Calculations on rhombohedral W2NiAl3 [R-3m] with CHGNet 0.3.0 (machine-learned potential) (remark: without LO-TO splitting) yield a maximum zone-center phonon frequency (no LO-TO splitting) of 469 1/cm. With r2SCAN+D3(BJ)-ATM, we obtain for tetragonal Li2LaAlO4 [I-42m] (remark: without LO-TO splitting) a maximum zone-center phonon frequency (no LO-TO splitting) of 704 1/cm. With HSE, we obtain for orthorhombic V5Zn [Cmmm] (remark: without LO-TO splitting) a maximum zone-center phonon frequency (no LO-TO splitting) of 322 1/cm. Calculations on tetragonal ZrCl4 [I-42m] (4 GPa) with r2SCAN+D3(BJ) (remark: without LO-TO splitting) yield a maximum zone-center phonon frequency (no LO-TO splitting) of 424 1/cm. With BEEF-vdW, we obtain for tetragonal AgCuAl2Se4 [I-42m] (remark: without LO-TO splitting) a maximum zone-center phonon frequency (no LO-TO splitting) of 372 1/cm. Calculations on HgAl2Te4 [I-4] with GGA-PBEsol (remark: without LO-TO splitting) yield a maximum zone-center phonon frequency (no LO-TO splitting) of 327 1/cm. With rev-vdW-DF2, we obtain for tetragonal KCuCl2 [I-42d] (remark: doubtful: it relaxed to a cell whose proportions differ from the given one's by over 8%; without LO-TO splitting) a maximum zone-center phonon frequency (no LO-TO splitting) of 248 1/cm. Calculations on orthorhombic Hf2NbN3 [Immm] with GGA-PBEsol (remark: without LO-TO splitting) yield a maximum zone-center phonon frequency (no LO-TO splitting) of 559 1/cm. With SevenNet-l3i5 (machine-learned potential), we obtain for orthorhombic Ti3Pt2PdIn2Al [Amm2] (remark: without LO-TO splitting) a maximum zone-center phonon frequency (no LO-TO splitting) of 322 1/cm. With MACE-MPA-0 (machine-learned potential), we obtain for RbK3S2 [P-4m2] (on the lattice of CsK3S2) (remark: without LO-TO splitting) a maximum zone-center phonon frequency (no LO-TO splitting) of 160 1/cm. Calculations on rhombohedral W4Mo3 [R3m] with MACE-MPA-0 (machine-learned potential) (remark: without LO-TO splitting) yield a maximum zone-center phonon frequency (no LO-TO splitting) of 228 1/cm. Calculations on elpasolite-type Cs2NaAlF6 (under biaxial strain of -2% in the (001) plane) with PET-OMat-S (machine-learned potential) (remark: without LO-TO splitting) yield a maximum zone-center phonon frequency (no LO-TO splitting) of 504 1/cm.